First-principles data

crystal  symmetry  case  method  remark  substitution energy [eV]
orthorhombic GaBNP  Pmc2_1, no. 26  germanium incorporated on the boron sublattice, 1 in 8  AM05  doubtful: it includes the strain energy of another functional's geometry  1.89
4H-SiC  P6_3mc, no. 186  cadmium incorporated on the silicon sublattice (site 2 of 2), 1 in 16  DFT-LDA  doubtful: it includes the strain energy of another functional's geometry  5.79
tetragonal AgCuGa4  P4/mmm, no. 123  magnesium incorporated on the silver sublattice, 1 in 4  PET-MAD-S 1.6 (machine-learned potential)  -  0.23
Sn5Ge7Si4  P3m1  Sb substituting for Sn (next to 3 Si and 1 Sn), 1 in 15  PET-OMat-S (machine-learned potential)  -  0.45